Calculated properties

compound  symmetry  system  functional  result
PbBr2  P63mc, No. 186  two-dimensional (2D) nanosheet, 3 layers  rev-vdW-DF2  mean distance to the nearest neighbour 3.058 Å; height between the outermost atoms 16.07 Å; mean spacing of the layers 6.345 Å
rutile HfO2  -  (0 0 1)-oriented surface, 6.4 Å film  DFT-PBEsol  mean distance to the nearest neighbour 1.947 Å; distance between the film's outermost nuclei 4.951 Å; shortest distance between two atoms 1.924 Å
GeSb2Se2Te2  R3m, No. 160  two-dimensional (2D) nanosheet, 1 layer  rVV10  mean distance to the nearest neighbour 2.929 Å; height between the outermost atoms 11.00 Å; lattice constant a 4.181 Å
InCl  Cmcm, No. 63  (0 0 1)-oriented surface, 11.3 Å film  DFT-r2SCAN  mean distance to the nearest neighbour 2.799 Å; distance between the film's outermost nuclei 8.611 Å; shortest distance between two atoms 2.704 Å
alpha-GeSe  -  two-dimensional (2D) nanosheet, 2 layers  rev-vdW-DF2  mean distance to the nearest neighbour 2.557 Å; height between the outermost atoms 8.144 Å; mean spacing of the layers 5.553 Å
ZnSiN2  R3m  (11-20) surface, 9.2 Å film  DFT-PBEsol  mean distance to the nearest neighbour 1.761 Å; distance between the film's outermost nuclei 8.432 Å; shortest distance between two atoms 1.640 Å
LiRh2As  Fm-3m, No. 225  (1 1 0)-oriented surface, 8.3 Å film  DFT-r2SCAN  mean distance to the nearest neighbour 2.496 Å; distance between the film's outermost nuclei 7.582 Å; shortest distance between two atoms 2.440 Å
ordered InSbSe0.5Te2.5  Cm, No. 8  (0 1 0)-oriented surface, 8.5 Å film  DFT-PBE  mean distance to the nearest neighbour 2.772 Å; distance between the film's outermost nuclei 8.930 Å; shortest distance between two atoms 2.604 Å